Computed values

According to r2SCAN meta-GGA, an H atom (neighbours Zn at 1.61 Å (which has 3 O), In at 2.02 Å (4 O); nearest O at 2.59 and 2.65 Å) at an O vacancy holding one H (charge -1; as H on metal; the missing O was bonded to 2 In, 1 Ga and 1 Zn; nearest metals In at 1.3 Å, In at 2.1 Å, Ga at 2.3 Å, Zn at 2.7 Å and Ga at 3.4 Å) in amorphous phase of InGaZnO4 (3 K/ps quench) (remark: such values missed their lab check, which had only other elements; a learned potential made the glass; metals trap two of the electrons, and in HSE06 such forms are almost never as stable as charge +1) has a C_Q (e²qQ/h) of ²H of 0.062 MHz and an EFG asymmetry parameter η of 0.24.